Simulation summary

[Cr(C6H5O2)(H2O)4]²⁺(aq), octahedral, quartet, ligand bound by 1 phenolic O and 1 phenolic OH, protonated at coordinated phenolic O; ligand, in any protonation state: catecholate
functional: ωB97M-V/SMD//B3LYP-D4 with no outer waters
IAO charge on Cr: 1.58 e
summed intrinsic-atomic-orbital charge over the catecholate ligand: -0.38 e
mean IAO charge of the aqua ligands: 0.20 e
highest IAO charge on any H atom: 0.456 e
integrated spin density on Cr: 2.91